DFT results

compound & system & functional & remark & result \\
\hline
Si0.5Ge0.5(100)-(2×1), with one H on each dimer atom & etch step (*Ge)(*Si)SiH2 + H(g) → (*Ge)SiH3 + *Si• (H• breaking the Si-Si back bond; once the site has reacted with 1 H2), at a site with one Si that starts bonded to H at 1.49, H at 1.49, Si at 2.35 and Ge at 2.39 Å, whose 2.35 Å bond breaks, 1.22 nm² cell & r2SCAN+rVV10 & this method missed its lab check on barriers; for an etchant aimed at that atom, though a free one may go elsewhere; no saddle was found; one random arrangement of the alloy; semilocal DFT tends to lower or remove radicals' barriers & activation energy relative to the start of the reaction path 0.00 eV \\
a-SiO$_2$ slab with 4.1 surface OH per nm² & reaction [C4H7O2]* + HfCp(NMe2)3 → NMe2* + [C4H7O2]Hf(C5H5)(NMe2)2 (HfCp(NMe2)3 = (cyclopentadienyl)tris(dimethylamido)hafnium) at a full inhibitor layer of butanoic acid (bound by nPrCOOH + OH* → C4H7O2* + H2O; 3.4 per nm²), 1.45 nm² periodic slab model & rev-vdW-DF2//r2SCAN+rVV10 & not checked against measurements; from a constrained structure, not a true saddle; one patch of a glass that a learned potential made; the slab has a lower form & E$_{TS}$ relative to the separated reactants 1.47 eV; ΔE‡ (from the adsorbed state) 2.26 eV \\
1,5-cyclooctadiene (cod) adlayer on Ir(211) & 1.82 nm² cell, cod: 1,5-cyclooctadiene & RPBE//rev-vdW-DF2 & not checked against measurements; a forced packing, past saturation & adsorption energy per adsorbate averaged over the adlayer, 3.8 per square nanometre, negative if bound 0.63 eV \\
gas-phase reaction [GaH2I]2 → 2 GaH2I & - & ωB97M(2)//PBE0-D3(BJ) & not checked against measurements & reaction enthalpy for dissociation at 298 K 92.8 kJ mol⁻¹ \\